First-principles data

PdCu3 (R-3m, no. 166), under -1% of biaxial strain in the (111) plane | DFT (r2SCAN) | density of states N(E) averaged over approximately EF ± 0.4 eV 0.329 states/eV per atom
Au9HgSn2 (C2, no. 5) | DFT (r2SCAN) | density of states N(E) averaged over approximately EF ± 0.4 eV 0.283 states/eV per atom
ZrTiV2Co4Si4 (Pm, no. 6) | DFT (LDA) | density of states N(E) averaged over approximately EF ± 0.4 eV 0.829 states/eV per atom
alpha-tin, V_Sn^{0} defect, 32-atom cell | PBE+D3(BJ) | density of states N(E) averaged over approximately EF ± 0.4 eV 0.332 states/eV per atom
B1 tantalum carbide, V_Ta^{0} defect, 32-atom cell | DFT (PBE) | density of states N(E) averaged over approximately EF ± 0.4 eV 0.312 states/eV per atom
infinite-layer CaCuO2, Ca_Cu^{0} defect, 32-atom cell | AM05 | density of states N(E) averaged over approximately EF ± 0.4 eV 0.163 states/eV per atom
ordered W0.75Mo0.25Si2 (P2/m, no. 10) | DFT (LDA) | density of states N(E) averaged over approximately EF ± 0.4 eV 0.125 states/eV per atom
Pt2Mo-type VNi2 (Immm), under -0.5% of biaxial strain in the (100) plane | DFT (PBEsol) | density of states N(E) averaged over approximately EF ± 0.4 eV 0.859 states/eV per atom
Ta2VC3 (P-3m1, no. 164), v_Ta^{0} defect, 24-atom cell | DFT (r2SCAN) | density of states N(E) averaged over approximately EF ± 0.4 eV 0.319 states/eV per atom
ordered Sn0.125Si0.375Ge0.5 (P3m1, no. 156), V_Si^{0} defect (site 3 of 3), 32-atom cell | DFT (PBE) | density of states N(E) averaged over approximately EF ± 0.4 eV 0.181 states/eV per atom
ordered NbS0.5Se1.5 (P3m1, no. 156) | DFT (LDA) (remark: doubtful) | density of states N(E) averaged over approximately EF ± 0.4 eV 0.713 states/eV per atom
CuZnO2 (P3m1), N substituting for O (next to 3 Cu and 1 Zn), 1 in 18 | DFT (LDA) | density of states N(E) averaged over approximately EF ± 0.4 eV 0.698 states/eV per atom
NbWSSe3 (P3m1, no. 156), As_Se defect (site 3 of 6), 4.17% As | GFN1-xTB (tight binding) (remark: doubtful: the cells may differ in a second way, such as a distortion that only some of them made, so their differences needn't come from the stated change) | density of states N(E) averaged over approximately EF ± 0.4 eV 0.632 states/eV per atom
NbSiC2 (P3m1, no. 156) | DFT (PBE) | density of states N(E) averaged over approximately EF ± 0.4 eV 0.270 states/eV per atom
Ti3InN (Pm-3m) | DFT (PBE) (remark: doubtful) | density of states N(E) averaged over approximately EF ± 0.4 eV 1.040 states/eV per atom
ordered Ta0.5Nb0.5N (P-6m2, no. 187), V_N^{0} defect, 36-atom cell | DFT (PBEsol) | density of states N(E) averaged over approximately EF ± 0.4 eV 0.194 states/eV per atom
TaFePtNi (P4mm, no. 99), Pd_Pt defect, 12.5% Pd | DFT (PBEsol) | density of states N(E) averaged over approximately EF ± 0.4 eV 0.939 states/eV per atom | spin polarization around the Fermi energy -39.50 % | total magnetization of the cell 27.87 μ_B | largest on-site spin moment 2.930 μ_B
lanthanum dodecaboride (Fm-3m, no. 225), N_B defect, 8.33% N | rSCAN | density of states N(E) averaged over approximately EF ± 0.4 eV 0.099 states/eV per atom
ferric sulfide (R-3c, no. 167) | DFT (PBE) | density of states N(E) averaged over approximately EF ± 0.4 eV 0.726 states/eV per atom
TaSiCSn (Pmm2, no. 25) | DFT (PBEsol) | density of states N(E) averaged over approximately EF ± 0.4 eV 0.481 states/eV per atom
tetragonal tungsten disilicide, N_i^{0} defect, 27-atom cell | DFT (PBE) | density of states N(E) averaged over approximately EF ± 0.4 eV 0.162 states/eV per atom
Hf2ZrTiWN5 (Imm2, no. 44) | DFT (r2SCAN) | density of states N(E) averaged over approximately EF ± 0.4 eV 0.389 states/eV per atom
hexagonal FeSe (P63/mmc) | DFT (PBE) | density of states N(E) averaged over approximately EF ± 0.4 eV 1.125 states/eV per atom | spin polarization around the Fermi energy -43.74 % | largest on-site spin moment 2.287 μ_B
TaNbAsP (Imm2, no. 44), Ge_As defect, 1 in 9 | DFT (PBE) | density of states N(E) averaged over approximately EF ± 0.4 eV 0.266 states/eV per atom
rock-salt TiN (Fm-3m), S substituting for N, 6.25% S | DFT (PBE) | density of states N(E) averaged over approximately EF ± 0.4 eV 0.432 states/eV per atom
PtSSe (P-3m1, no. 164), Pt_i^{0} defect, 24-atom cell | vdW-DF-C09 | density of states N(E) averaged over approximately EF ± 0.4 eV 0.321 states/eV per atom
Ti3Ta2Nb3C4 (P3m1) | optB88-vdW (remark: doubtful: the average over energy may be far from the value at the Fermi level itself, and can even change the other way) | density of states N(E) averaged over approximately EF ± 0.4 eV 0.691 states/eV per atom
ordered Sn0.25Ge0.75 (P3m1, no. 156) | DFT (r2SCAN) | density of states N(E) averaged over approximately EF ± 0.4 eV 0.073 states/eV per atom | max. Γ phonon freq. (computed cell) 272.6 1/cm
RuO2 (I41/amd), Sb substituting for Ru, 25% Sb | DFT (LDA) | density of states N(E) averaged over approximately EF ± 0.4 eV 0.595 states/eV per atom
YBa2Cu3O7 (Pmmm), In substituting for Cu (5-fold site), 16.7% In | DFT (PBE) | density of states N(E) averaged over approximately EF ± 0.4 eV 0.225 states/eV per atom
Ca4Mg3PbGe4 (P-43m, no. 215) | DFT (r2SCAN) | density of states N(E) averaged over approximately EF ± 0.4 eV 0.268 states/eV per atom | enthalpy of mixing ΔH_mix from the F-43m end members CaMgGe and CaPbGe 19.66 meV atom⁻¹
HfWCN (P3m1, no. 156) | RPBE | density of states N(E) averaged over approximately EF ± 0.4 eV 0.381 states/eV per atom